| Compound | Case | Functional | Remark | Infrared band strength per cell for out-of-plane polarisation [km/mol] |
|---|---|---|---|---|
| α-cristobalite SiO2(101) surface with 4.9 single silanol groups per nm² | band of the symmetric N-H stretch of NH2 bonded to Hf (one mode per cell) at the reacting site after the step O-HfBr3* + NH3 → O-HfBr2(NH2)* + HBr (earlier: HfBr4 binds at O-H and loses Br as HBr), supercell cross-section 1.6 nm² | r²SCAN+rVV10 | not checked against measurements; the product may have lower forms | 0.9 |